Q: What does DFT-HSE06 give for monoclinic GaInAl2Cu4O8 [#12]?
A: The energy of mixing from Cu2AlGaO4 and Cu2AlInO4 in the P2/m structure is 14.24 meV/atom.